- YRuP in P-62m: r2SCAN meta-GGA real part of the dielectric function at 633 nm 9.5, imaginary relative permittivity (2nk) at 633 nm 18
- ErSbZr in I4/mmm: r2SCAN meta-GGA real part of the dielectric function at 633 nm 3.7, imaginary relative permittivity (2nk) at 633 nm 13
- Nb12PtSn3 in Pmmm: r2SCAN meta-GGA real part of the dielectric function at 633 nm -5.1, imaginary relative permittivity (2nk) at 633 nm 31
- Sc2Ni2Zn3 in C2/m: r2SCAN meta-GGA real part of the dielectric function at 633 nm -7.0, imaginary relative permittivity (2nk) at 633 nm 18
- Ti5Rh3 in P4/mmm: r2SCAN meta-GGA real part of the dielectric function at 633 nm 3.0, imaginary relative permittivity (2nk) at 633 nm 29
- BiLa$_3$S$_2$ in P-3m1: r²SCAN+rVV10 real part of the dielectric function at 633 nm 2.3, imaginary relative permittivity (2nk) at 633 nm 4.7
- Y2PdZn4Ga3 in P-4m2: r2SCAN meta-GGA real part of the dielectric function at 633 nm -4.2, imaginary relative permittivity (2nk) at 633 nm 15
- Pd$_2$Pt$_3$Zn$_4$ in P-3m1: r2SCAN meta-GGA real part of the dielectric function at 633 nm -9.3, imaginary relative permittivity (2nk) at 633 nm 15